First-principles data

When P-3m1 MgAl2C2(0001) on R-3m Al4C3(0001) is calculated with r2SCAN+rVV10, the W_sep is 2.88 J/m2, the shortest interatomic distance across the interface is 2.13 Å and the interfacial dipole is 0.294 eV.